DFT results

Ta3W3Mo2 (P-1), neutral Mo-on-Ta antisite (next to 2 Mo and 6 W), 32-atom cell / HSE06 / D(E) averaged from about 0.4 eV below to about 0.4 eV above EF 0.402 states/eV per atom
CoPd (R-3m), (0001) surface, 8.4 Å film / MACE-MPA-0 (machine-learned potential) / surface energy γ 1.13 J m⁻²
Cs2Rb2OAt2(1 0 0) (#139), 14.2 Å thick film / optB86b-vdW / valence band maximum below the vacuum level 2.85 eV
La3Sn4Bi (I4/mcm), neutral Bi vacancy, 32-atom cell, from the pure elements / PBEsol / formation energy 1.62 eV
TaNb2Ge6 (C222) / PBEsol / D(E) averaged from about 0.4 eV below to about 0.4 eV above EF 0.347 states/eV per atom
Nb5Co (Cmmm), (100) surface, 9.1 Å film / LDA / D(E) averaged from about 0.2 eV below to about 0.2 eV above EF 1.229 states/eV per atom
Ir4Rh3(0 0 1) (#139), 13.3 Å thick film / vdW-DF2 / D(E) averaged from about 0.2 eV below to about 0.2 eV above EF 1.120 states/eV per atom
ZnCd4SeSTe3 (#8) / PET-OMat-S (machine-learned potential) / polycrystalline shear modulus in the Voigt-Reuss-Hill approximation 15.71 GPa / VRH Young's modulus 41.58 GPa / frequency of the highest optical mode at Γ in the computed cell 242.5 cm⁻¹ / ΔE_mix vs. Cm ZnCd4Se2Te3 and Cm ZnCd4S2Te3 4.294 meV/atom / Poisson's ratio (Voigt–Reuss–Hill average) 0.323 / vL (polycrystal) 3.353 km s⁻¹
Cu2MnSiS4(1 0 0) (#121), 5.3 Å thick film / HSE06 / net magnetization 0.62 μ_B/atom
YRuRhSn (#216) / PET-MAD-S 1.6 (machine-learned potential) (remark: without LO-TO splitting) / highest Γ-point phonon frequency 202 cm⁻¹
Ni2CuIn2 (#156) / PBEsol / lowest optical phonon frequency at Γ (imaginary shown as negative) 77.32 cm⁻¹
FeIr4Co3 (#12), substitutional Ru impurity at the Ir site, sublattice concentration 1/16 / r2SCAN (remark: doubtful) / D(E) averaged from about 0.4 eV below to about 0.4 eV above EF 1.163 states/eV per atom / spin polarisation in the vicinity of the Fermi level -3.40 % / highest spin magnetic moment among all atomic sites 3.177 μB